Computed values

r²SCAN+D4 run on magnesium cadmium mercury sulfide MgCd₂Hg₂S₅ (space group I4̄m2), (100)-oriented surface, 8.3 Å thick film finished: E_surf = 0.49 J/m²
PET-OMAD-S (machine-learned potential) run on zirconium copper silicide ZrCuSi₂ (space group P4/nmm) finished: volume per atom = 15.1 Å³ per atom
HISS run on Bi₂Te₂Se (space group P2₁/m), (100)-oriented surface, 12.3 Å thick film finished: electron affinity = 4.56 eV
HSE06 run on cesium manganese iodide Cs₃MnI₅ (space group I4/mcm) finished: computed maximum gap around the Fermi energy = 4.357 eV, computed HOMO-LUMO energy gap ΔE_HL = 4.357 eV, maximum site-projected spin moment = 4.612 μB
PBEsol run on manganese rhodium cobalt silicide MnRhCoSi (space group F4̄3m), (110)-oriented surface, 6.1 Å thick film finished: computed band gap = 0.00 eV
HSE06 run on Ag₃AsS₄ (space group Pmn2₁), (100)-oriented surface, 15.5 Å thick film finished: computed direct band gap = 2.170 eV
r²SCAN+SOC run on Zr3Pd4Ge2Si2 (space group C2/m) finished: DOS within ~0.4 eV of E_F = 0.335 states/eV per atom
HISS run on SO₃ (space group P2₁/c), bromine dopant on an oxygen site (BrO) (site 1 of 3), 1/24 substitution (remark: doubtful) finished: computed maximum gap around the Fermi energy = 3.028 eV